DFT results

| formula | case | theory | Cu–N interatomic distance for the new bond in the product structure [angstrom] |
|---|---|---|---|
| β-phase Si3N4(0001) at coverages of 6.0 NH2 nm⁻² and 6.0 NH nm⁻² | reaction N-H* + [Cu(iPr-amd)]2 → N-Cu2(iPr-amd)* + HiPr-amd (first ligand exchange; iPr-amd = N,N'-diisopropylacetamidinato), 1.50 nm² cell | r2SCAN+rVV10 | 1.84 |